First-principles data

With r²SCAN, we obtain for rhombohedral AlPt3B (R-3c) a L* of 76, a CIELAB a* of -1, a CIELAB b* of -1 and a CIELAB chroma C* of 1.
Calculations on VGa2Al (I-4m2) with r²SCAN yield a L* of 79, a CIELAB a* of -3, a CIELAB b* of 1 and a CIELAB chroma C* of 3.
With r²SCAN, we obtain for orthorhombic Pt3Zr2 (Cmcm) a L* of 70, a CIELAB a* of 0.00, a CIELAB b* of -1 and a CIELAB chroma C* of 1.
Calculations on trigonal Cu4Pd7Ti (P-3m1) with r²SCAN yield a L* of 84, a CIELAB a* of 1, a CIELAB b* of 4 and a CIELAB chroma C* of 4.